Calculated properties

compound; symmetry; case; functional; remark; result
(CH3)3CNH2 on Mo(111); -; -; optB88-vdW//rev-vdW-DF2; the same calculation in rev-vdW-DF2 missed its lab check on binding energies; "harmonic free energy of adsorption at 10 Pa (200 °C) -0.17 eV; harmonic free energy of adsorption at 10 Pa (300 °C) 0.08 eV; harmonic free energy of adsorption at 10 Pa (400 °C) 0.33 eV"
AlH3(N(CH3)3) adsorbed on Al/Ni-terminated NiAl(110) precovered with 1.2 acac per nm²; -; 1.64 nm² cell, acac: acetylacetonate; rev-vdW-DF2; "this method missed its lab check on clean surfaces; the clean surface's cell may differ in width"; change in adsorption energy from the clean surface (positive if weaker) 0.04 eV
bare Ru(0001); -; N atom (bonded to 2 N, and to Ru of the surface) of intact adsorbed benzotriazole, coverage 0.99 per nm²; r²SCAN ΔSCF on r²SCAN+rVV10 geometries; not checked against measurements; "core-level N 1s binding-energy shift (relative to N bonded to 2 N in gaseous benzotriazole, after adding the adsorbate-free surface's work function) -1.90 eV; initial-state part of the N 1s shift (relative to N bonded to 2 N in gaseous benzotriazole, after adding the adsorbate-free surface's work function) 1.32 eV; final-state (screening) part of the N 1s shift (relative to N bonded to 2 N in gaseous benzotriazole, after adding the adsorbate-free surface's work function) -3.22 eV"
anatase cell of 8 TiO2 units with 2 La and 1 W occupying Ti positions; -; lowest-energy config. found, stress σ = 0, s.g. P1; r²SCAN+rVV10; "not checked against measurements; the anatase cell is probably only metastable; the anatase cell is partly reconstructed"; "share of O in the valence band edge 0.94; share of Ti in the conduction band edge 0.93; share of O in the conduction band edge 0.05"
an isolated pair of neutral P and Ni atoms; -; lowest electronic state found, positive if the Ni end is positive; scalar-relativistic r²SCAN; -; "dipole moment (0.5 Å apart) 2.00 D; dipole moment (0.6 Å apart) 3.25 D; dipole moment (0.7 Å apart) 5.54 D; dipole moment (0.8 Å apart) -0.20 D; dipole moment (0.9 Å apart) -0.35 D; dipole moment (1 Å apart) -0.06 D"
clean Si(001)-(2×1) with one Sb substituted at the closest like top-layer site that is not bonded to the reaction site; -; reaction SiH3CH3(g) → SiH2CH3* + H* (dissociative adsorption) at the two atoms of one dimer (bare Si and bare Si), 2.36 nm² supercell; transition-state theory on rev-vdW-DF2//r²SCAN+rVV10; r2SCAN+rVV10 missed its lab check on barriers; "log10 of the rate of crossing the barrier in s⁻¹ (from the gas at 1 Torr, per free site, 400 °C) 2.3; log10 of the rate of crossing the barrier in s⁻¹ (from the gas at 1 Torr, per free site, 600 °C) 2.2; log10 of the rate of crossing the barrier in s⁻¹ (from the gas at 1 Torr, per free site, 800 °C) 2.2; log10 of the rate of crossing the barrier in s⁻¹ (from the gas at 1 Torr, per free site, 1000 °C) 2.2; log10 of the rate constant of crossing the barrier in s⁻¹ (from the adsorbed state, 400 °C) 9.6; log10 of the rate constant of crossing the barrier in s⁻¹ (from the adsorbed state, 600 °C) 10.1"
Al(C2H5)2* → Al(C2H5)* + C2H5* on Al/Ir-terminated IrAl(110); -; -; r²SCAN+rVV10//rev-vdW-DF2; this method puts whole depositions too far uphill; reaction energy (each species adsorbed separately) -0.32 eV
bare C54-TiSi2(001); -; "reaction C3H9Si* + H2O → C3H10OSi + H* at a full inhibitor layer of (dimethylamino)trimethylsilane (bound by SiMe3(NMe2) → SiC3H9* + C2H6N*; 1.3 per nm²), 1.57 nm² cell, gas at 10 Pa"; transition-state theory on rev-vdW-DF2//r²SCAN+rVV10; "r2SCAN+rVV10 missed its lab check on layers' densities and losses; a higher saddle may lie on the way; the slab has a lower form"; "Arrhenius activation energy of the reaction from the adsorbed state (250 °C) 0.35 eV; log10 of the rate constant of the reaction from the adsorbed state in s⁻¹ (250 °C) 8.5; log10 of the reaction probability per collision (250 °C) -1.9"
interstitial O in a stack of monoclinic HfO2(010) between Mo(110) electrodes with 5.6 more O per nm²; -; monoclinic HfO2 side of interface 1, 10.1 Å from the outer electrode plane, sheet density 9.4×10¹³ cm⁻²; LAK; "one site in one model; the defect moves or rebonds away from this site"; "charge state at the electrode's Fermi level -2 e; number of Bader electrons that the electrode gains from the defect -0.83; Bader charge of the O atom -1.35 e"
gas-phase reaction CHF3 → CHF2 + F; -; -; rev-vdW-DF2//PBE0-D3(BJ); not checked against measurements; reaction enthalpy at 298 K 539.7 kJ/mol
rhodium interstitial in hydrogenated silicon nitride glass (SiN:H), 20 at.% hydrogen; -; midgap Fermi level; DD-PBE0 on r²SCAN geometries; "not checked against measurements; the glass is a bond-switching model; no lower charge was tried"; most stable charge state -1 e
AlN in the flat-layer P6_3/mmc-type hexagonal structure (planarity imposed), with Mg on 8.33% and Ti on 8.33% of cation sites; -; unstressed, disorder represented by a single Al40Mg4Ti4N48 quasirandom cell; PBEsol; not checked against measurements; energy relative to the wurtzite phase 101.3 meV per formula unit
Si-Ge bond breaking by HF2⁻(aq) in SiGe modeled as a SiH2(OH)-GeH3 cluster; -; 1 M etchant, 3 more waters treated explicitly, associative channel; ωB97M-V/C-PCM//B3LYP-D4; this method missed its lab check; "Gibbs energy of the reactant complex relative to the separated reactants (25 °C) 23.3 kJ/mol; Gibbs energy of the first transition state relative to the separated reactants (Si-F forms and 2 H transfers, 25 °C) 51.6 kJ/mol; Gibbs energy of the first intermediate relative to the separated reactants (adduct, 25 °C) 27.9 kJ/mol; Gibbs energy of the second transition state relative to the separated reactants (Si-Ge breaks, 25 °C) 40.3 kJ/mol; Gibbs energy of the second intermediate relative to the separated reactants (with the bond broken and a new group on the center, 25 °C) 23.6 kJ/mol; Gibbs energy of the third transition state relative to the separated reactants (H transfer, 25 °C) 36.9 kJ/mol"
bare TiN(100); -; "reaction Ru(dmbd)(CO)3 → Ru(CO)3* + dmbd* (Ru(dmbd)(CO)3 = tricarbonyl(2,3-dimethylbutadiene)ruthenium) at a full inhibitor layer of ethanol (bound by EtOH → C2H5O* + ½ H2; 6.7 per nm²), less one molecule per cell,, 1.78 nm² cell"; optB88-vdW//r²SCAN+rVV10; not checked against measurements; reaction energy (from the separated reactants to the adsorbed products) 1.23 eV
beta-Ga2O3; C2/m; Mg on Ga's site next to interstitial H, charge 0, on the Ga site with 6 O at 1.94 to 2.07 Å, atom: O with 2 Ga at 1.80 to 1.91 Å and 1 Mg at 2.00 Å, 2.0 Å from the defect; HSE06 ΔSCF on r²SCAN geometries; such values missed their lab check; "core-level O 1s binding-energy shift (relative to the same site in the perfect crystal) -0.59 eV; core-level O 1s binding-energy shift (relative to the mean over O's sites in the perfect crystal) -0.82 eV"
α-quartz SiO2; P3221, no. 154; migration of the Fe interstitial, path: the lowest for long-range travel along one line, charge +1; r2SCAN; "the supercell may bias an open shell's anisotropy; not checked against measurements"; "slope of the migration barrier with tensile biaxial strain in the (001) plane 13 meV/%; slope of the migration barrier with tensile strain under uniaxial stress along [100] (minimum over orientations) -12 meV/%; slope of the migration barrier with tensile strain under uniaxial stress along [100] (maximum over orientations) 35 meV/%"
S-substituted amorphous InGaZnO4 (6.0 O/nm² replaced, initially bare surface); -; reaction O(surface) + H2S(g) → S(surface) + H2O(g), 1.16 nm² supercell; r²SCAN+rVV10; "not checked against measurements; a rebuilt layer, which a real surface needn't reach; one patch of a glass that a learned potential made"; "mean reaction energy (from zero up to this coverage) -1.05 eV; mean reaction energy (from 3.4 per nm² up to this coverage) -0.84 eV"
polar orthorhombic HfO2; Pca21, no. 29; Zr at an interstitial site, most stable configuration on the diffusion path; r2SCAN; "depends on the cell's size; a rival form or path lies close; not checked against measurements"; "relaxation volume (charge +4, Fermi level at the valence band top) 29.7 Å³; relaxation volume (charge +4, Fermi level at the conduction band bottom) 36.8 Å³"
β-Ga2O3 (C2/m) with Cl on 1.67% of the O sites (9.5×10²⁰ cm⁻³); -; periodic array of neutral dopants, site beside 3 Ga (1 of them tetrahedral), at the undoped r2SCAN lattice, no spin-orbit coupling; HSE06 on r²SCAN geometries; not checked against measurements; dopant scattering potential for electrons (rms matrix element times cell volume, between states 0.67 Å⁻¹ apart and 1.19 eV from the band edge) 36 eV Å³
isolated neutral Y–Os atom pair; -; zero of energy at infinitely separated atoms, lowest electronic state obtained; scalar-relativistic MP2; "not checked against measurements; lacks spin-orbit coupling, which matters here"; "interaction energy (1.1 Å apart) 135.3 eV; interaction energy (1.2 Å apart) 81.21 eV; interaction energy (1.3 Å apart) 47.46 eV; interaction energy (1.4 Å apart) 26.23 eV"
reaction Ti(N(CH3)2)3(Cp)* → Ti(cyclo[CCHCHCHCH])(N(CH3)2)3* + H* on Al-terminated γ-TiAl(110); -; -; r²SCAN+rVV10//rev-vdW-DF2; "this method puts whole depositions too far uphill; the slab's lower magnetic state isn't used"; reaction energy (each species adsorbed separately) -0.45 eV
cubic Laves phase Al2La; -; -; PBEsol; not checked against measurements; "electron-phonon coupling constant λ 0.644; transport electron-phonon coupling constant λ_tr 0.623; logarithmic average phonon energy ω_log 14.4 meV"
the gas-phase dissociative electron attachment e⁻ + Si(OH)(OtBu)3 → Si(OtBu)3 + OH⁻; -; -; r²SCAN-D4//ωB97X-D3(BJ); not checked against measurements; thermochemical threshold energy at 0 K 4.02 eV
amorphous indium gallium zinc oxide with an atomic ratio of In:Ga:Zn = 2:1:3; -; "O atom (bonded to 1 In, 1 Ga and 2 Zn; 3.19 Å from the defect) at an O vacancy holding one H (charge +1; as H on metal; the missing O was bonded to 1 In, 1 Ga and 2 Zn; nearest metals Ga at 1.8 Å, Zn at 2.0 Å, Zn at 2.4 Å, In at 2.6 Å and Zn at 3.5 Å)"; HSE06 on r²SCAN geometries; "such values missed their lab check; a learned potential made the glass"; quadrupole coupling C_Q of ¹⁷O -3.20 MHz